- Ti3GeN in Cmcm, face: (0 1 0), rich: Ge: r2SCAN meta-GGA surface formation energy of the most stable termination of the (010) facet at the upper limit of the germanium chemical potential 1.97 J m⁻²
- Zr8TaV15O56 in #146: r2SCAN meta-GGA atomic volume 17.8 Å^3/atom